With r²SCAN, we obtain for KTa(BO3)2 (R-3, rhombohedral) a density of 4.47 g/cm³, an energy above competing phases of 13 meV/atom and a cohesive energy of 6.59 eV/atom.
Calculations on PbSn2Te3 (Cmc21, orthorhombic) (temperature: 600, bands: hse06, carriers: holes, doping: 19) with AMSET without the carriers' screening of phonons (r²SCAN's bands fitted to HSE06's, with spin-orbit coupling) yield a share of polar phonons in the pure crystal's scattering of holes at 600 K of 83 %, a rate at which polar phonons scatter holes in the pure crystal at 600 K of 82.8 per ps, a conductivity with 10¹⁹ holes per cm³ at 600 K by AMSET of 120 S/cm and a Seebeck coefficient with 10¹⁹ holes per cm³ at 600 K by AMSET of 315 μV/K.
Calculations on ZrNb8 (I4/mmm, tetragonal) with r²SCAN yield a volume of 18.6 Å³ per atom.
Calculations on Ca3Y2C10 (C2/m, monoclinic) with r²SCAN yield a width of the clear window above the lowest plasmon of 2.21 eV, a width of the hyperbolic range of photon energy of 0.00 eV, a chroma C* of 60, a lightness L* of 51, a redness a* of 33 and a yellowness b* of 49.
Calculations on TaNb2B3O12 (I41/amd, tetragonal) with HSE06 yield a magnetic moment of 0.00 μB per atom.
With r²SCAN+U, with HSE06's ε∞, we obtain for SrLaGd2Cu2TaO10 (P-1) a static dielectric constant of 84.7.
Calculations on BeGeAs2 (I-42d) with r²SCAN yield a magnetic moment of 0.00 μB per atom.
With r²SCAN+rVV10, we obtain for Cs2GeICl3 (Pnma) (window: 120 400) (remark: with a line 98% as strong at 230 cm⁻¹) a strongest Raman line between 120 and 400 cm⁻¹ of 199 cm⁻¹.
With r²SCAN+U, we obtain for Na8Cu4Ti3SnO16 (P-1) a density of 4.59 g/cm³ and an energy above competing phases of 36 meV/atom.
Calculations on ScZrNb4Cu3 (P4/nmm) with r²SCAN yield a formation energy of -0.07 eV per atom.
With r²SCAN+rVV10, we obtain for the (010) surface of TeOBr2 (Imm2) a surface energy of 0.11 J/m².
With r²SCAN, we obtain for Zn2CoMn9N12 (P3m1, trigonal) a magnetic moment of 0.32 μB per atom.
Calculations on CsCuSiS4 (I4/mcm, tetragonal) with r²SCAN yield a magnetic moment of 0.00 μB per atom.
With Boltzmann equation in the hybrid HSE06, with Pd's mass set to 195, we obtain for LaPdBi (F-43m) (temperature: 300, mass of: Pd, mass: 195.0) a share of the lattice thermal conductivity that is tunnelling between modes at 300 K by the Boltzmann equation in HSE06, with one element's mass changed of 1.89 %, a share of the heat-carrying phonons' scattering that is by four-phonon collisions at 300 K by the Boltzmann equation in HSE06, with one element's mass changed of 12.6 %, a free path beyond which half of the heat is carried at 300 K by the Boltzmann equation in HSE06, with one element's mass changed of 16.7 nm, a lattice thermal conductivity along a at 300 K by the Boltzmann equation in HSE06, with one element's mass changed of 2.61 W/(m K), a lattice thermal conductivity along b at 300 K by the Boltzmann equation in HSE06, with one element's mass changed of 2.61 W/(m K) and a lattice thermal conductivity along c at 300 K by the Boltzmann equation in HSE06, with one element's mass changed of 2.61 W/(m K).
With Boltzmann transport with scattering in proportion to the density of states (r²SCAN's bands fitted to HSE06's, with spin-orbit coupling), we obtain for Cu2MoO4 (I-4) (temperature: 900, bands: hse06, doping: 19) a Seebeck coefficient with 10¹⁹ electrons per cm³ at 900 K, with scattering in proportion to the density of states of -499 μV/K and a Seebeck coefficient with 10¹⁹ holes per cm³ at 900 K, with scattering in proportion to the density of states of 590 μV/K.
Calculations on Si2CN4 (P63/m, hexagonal) with r²SCAN+rVV10 yield a density of 2.63 g/cm³, an energy above competing phases of 318 meV/atom and a cohesive energy of 5.80 eV/atom.
Calculations on ScGaS3 (Cc) with r²SCAN yield a density of 2.97 g/cm³, an energy above competing phases of 78 meV/atom and a cohesive energy of 4.57 eV/atom.
With r²SCAN, we obtain for SrCa(O2)2 (C2, monoclinic) a density of 3.83 g/cm³, an energy above competing phases of 18 meV/atom and a cohesive energy of 4.65 eV/atom.
Calculations on GeSi3C4 (Pmn21) (temperature: 300) with Boltzmann equation in r²SCAN yield a mean lattice thermal conductivity at 300 K by the Boltzmann equation in r2SCAN of 199.24 W/(m K), a lattice thermal conductivity in r2SCAN at 300 K in the worst direction of 188.4 W/(m K), a ratio of the best direction's lattice thermal conductivity to the worst's at 300 K by the Boltzmann equation in r2SCAN of 1.10, a mean width of the phonons, as a share of their frequency, at 300 K by the Boltzmann equation in r2SCAN of 0.17 % and a share of the lattice thermal conductivity that is tunnelling between modes at 300 K by the Boltzmann equation in r2SCAN of 0.07 %.
Calculations on MgTiN2 (I-42d, tetragonal) with r²SCAN yield a shear modulus of 65 GPa and a Young's modulus of 170 GPa.
With r²SCAN, we obtain for Al2WN4 (R-3) a formation energy of -1.08 eV per atom.
Calculations on BiAsO3 (Cc, monoclinic) with r²SCAN, of the electrons alone, at long wavelengths yield a birefringence of 0.131 and a refractive index of 2.176.
Calculations on La2Nd2O5 (C2/m, monoclinic) with r²SCAN, from the optical spectrum yield a plasma energy of the free electrons of 2.11 eV.
Calculations on stannite CuZn2GaSe4 with phonons at Γ and the response to a field (r²SCAN) yield a static permittivity, as AMSET was given it of 10.4 and a polar phonon's effective energy of 30 meV.
Calculations on Sr2ZnSbO6 (Fm-3m) with r²SCAN yield a density of 5.99 g/cm³, an energy above competing phases of 73 meV/atom, a cohesive energy of 4.63 eV/atom and a states at Fermi level of 0.47 per eV per atom.
With r²SCAN, we obtain for aragonite CaCO3 (Pnma, orthorhombic) a magnetic moment of 0.00 μB per atom.
Calculations on W6MoRe2O24F3 (C2/m) with r²SCAN, for the best-conducting or the mean polarisation yield an energy of the lowest plasmon for the best-conducting or the mean polarisation of 2.02 eV.
With r²SCAN, we obtain for In6Se7 (R-3m, rhombohedral) a magnetic moment of 0.00 μB per atom.
Calculations on PbPt2S3 (P41212, tetragonal) with r²SCAN yield a volume of 23.4 Å³ per atom.
Calculations on BaMoO4 (P21/c, monoclinic) with r²SCAN+U yield a formation energy of -2.63 eV per atom. As measured, BaMoO4 (I41/a) has a formation enthalpy of -373.8 kcal/mol (298 K).
Calculations on InGaAl2N4 (P-4m2, tetragonal) with r²SCAN yield a bulk modulus of 187 GPa.
With r²SCAN+rVV10, we obtain for an Ag3Sn2Si3P6(211) slab (I-43m, cubic) (remark: may be polar) a surface energy of 1.08 J/m².